CsRbSn₂O₃ (R3̄m) was studied in PBEsol, where its enthalpy of formation equals -1.4 eV/atom. Within PBEsol, W₄IrPtNi₂Al₈ (Fmm2) is found to have an electronic density of states near the Fermi level (within about 0.4 eV) of 0.488 states/eV per atom. CeAu₂Sn₂ (I4/mmm) was studied in PBEsol (remark: doubtful), where its electronic density of states near the Fermi level (within about 0.2 eV) equals 2.082 states/eV per atom and its largest local magnetic moment (spin contribution) equals 0.916 μB. lithium niobate-type magnesium titanate ((0001)-plane biaxial strain: +2%) was studied in HSE06+BSE, where its binding energy of the first direct exciton equals 0.889 eV, its energy of the first bright exciton equals 4.455 eV and its index of refraction n at a wavelength of 589 nm accounting for electron-hole attraction equals 2.280. In the lab, unstrained MgTiO3 (geikielite (hexagonal), R-3) shows a refractive index of 2.19 (mean index). An ultrathin sheet of ScSbSe₃ was studied in LAK (remark: doubtful), where its ionisation energy equals 6.7 eV. Within WC, InMnVF₆ (P3̄1c) is found to have a largest local magnetic moment (spin contribution) of 4.401 μB. Within PBEsol, Ti₂NbNi₃Cu₃Al₃ (Imm2) is found to have a volume of 13 Å3/atom. RbSeO2F (P21/m) (+0.8% biaxial strain in the (001) plane) was studied in HSE06 (remark: doubtful), where its electron effective mass equals 1.19 mₑ. Pb8S5Se3 (Cm) (Cm order with 50% unlike pairs) was studied in r2SCAN, where its enthalpy of formation equals -0.7 eV/atom. Al₅PAs₄ (R3̄m) (uniaxial [0001] strain of +3.6%) was studied in GFN1-xTB (tight binding), where its ΔE vs. the undeformed cell equals 3.953 meV/atom and its stress along the uniaxial loading direction (positive for tension) equals 2.205 GPa. In₄GaAlP₆ (Cm) was studied in PBEsol, where its calculated direct band gap equals 0.962 eV. Within PBEsol, Ta₂TiSi₃C₆ (P3m1) ((112̄0)-plane biaxial strain: +2%) (remark: doubtful: the average over energy may be far from the value at the Fermi level itself, and can even change the other way) is found to have an electronic density of states near the Fermi level (within about 0.4 eV) of 0.316 states/eV per atom. layered perovskite K₂SrTa₂O₇ was studied in LDA (remark: doubtful: it includes the strain energy of another functional's geometry), where its enthalpy of formation equals -3.1 eV/atom. Y₂TaCo₂ (Immm) ((001)-plane biaxial strain: -1.5%) was studied in r2SCAN, where its electronic density of states near the Fermi level (within about 0.2 eV) equals 0.866 states/eV per atom, its ΔE vs. the undeformed cell equals 6.147 meV/atom and its mean biaxial stress (tension positive) equals -3.507 GPa. Within TASK, Co₃Pd₅ (P4/mmm) is found to have a net magnetization of 1.0 μ_B/atom. Within LDA, SiSn (P63mc) (remark: without LO-TO splitting) is found to have a top zone-centre optical mode of 349 cm-1.